monoclinic YHO2 | PBEsol | mean Y-site bond distance (CN = 7): 2.323 angstrom
YS2 (yttrium disulfide) in C2/m | HSE06 | mean Y-site bond distance (CN = 7): 2.798 angstrom